{"compound": "CaBi2ZrO6", "space_group": "R3, no. 146", "method": "LDA", "remark": "doubtful: it includes the strain energy of another functional's geometry", "enthalpy of formation [eV/atom]": -2.54}
{"compound": "W2NiAl3", "space_group": "R-3m, no. 166", "method": "OFR2", "remark": "doubtful: it includes the strain energy of another functional's geometry", "enthalpy of formation [eV/atom]": -0.27}